Simulation summary

With HSE06, we obtain for the (101) facet of Cu4 Pd5 V1 (No. 123) (11.8 Å film) (remark: doubtful: it includes the strain energy of another functional's geometry) a surface energy of 1.71 J/m².